| Crystal | Space group | Case | Functional | Remark | Volume [Å³ per atom] |
|---|---|---|---|---|---|
| GaBPAs | R3m, No. 160 | -1.2% biaxial strain in the (0001) plane | BEEF-vdW | - | 17.1 |
| MgAgAlSe3 | Cm, No. 8 | Cm order with 57% unlike pairs | hybrid DFT (HSE06) | - | 25.6 |
| Ga5N2PAs2 | R3m, No. 160 | - | MACE-MPA-0 (machine-learned potential) | - | 18.1 |
| Pb2STe | Fddd, No. 70 | I-4m2 order | DFT (PBEsol) | doubtful: it relaxed to a cell whose proportions differ from the given one's by over 8% | 29.8 |